First-principles data

BeCdSe2 [Pna2_1], I at the Se position (ISe) (site 1 of 2), 1 in 16 by r2SCAN meta-GGA (remark: doubtful: a missing or small moment may come from starting with too little spin, or none) => substitution energy 2.40 eV
HfSnS2Te2 [P3m1], Cl at the Te position (ClTe) (site 4 of 4), 1 in 12 by PET-OMat-S (machine-learned potential) (remark: doubtful: it includes the strain energy of another functional's geometry) => substitution energy -1.39 eV
Cs2K2OsO4 [C2/m], In substituting for Os, 1 in 4 by PET-OMat-S (machine-learned potential) => substitution energy -0.13 eV
AgCd2GaS4 [Pmn2_1], Ti at the Ga position (TiGa), 1 in 4 by N12 (remark: doubtful: it includes the strain energy of another functional's geometry) => substitution energy -0.34 eV